r²SCAN ΔSCF on r²SCAN+rVV10 geometries gives a surface Hf atom (bonded to 6 O, and to F of the adsorbate; 0.8 Å below the adsorbate-free surface's top heavy atom) beside reacted ClF3 (split into ClF (on O) and 2 × F (on Hf)) on clean m-HfO<sub>2</sub>(-111) (surface coverage 0.76 nm⁻²) (remark: its lab check passed, but had no case like this; other products may be lower; less sure for a transition metal in a compound) an E<sub>B</sub>(Hf 4f7/2) − E<sub>B</sub>(substrate Hf 4f7/2) of -0.05 eV, an initial-state part of BE(Hf 4f7/2) − BE(substrate Hf 4f7/2) of -0.22 eV and a final-state component of the Hf 4f7/2 CLS (referenced to the substrate line) of 0.17 eV.